Computed values

Hf-Ti-Mn-Al compound Hf$_{2}$TiMnAl$_{3}$ (No. 183), -1% uniaxial strain parallel to [11-20] | DFT-r2SCAN (remark: doubtful; without LO-TO splitting) | top zone-centre optical mode 484 cm-1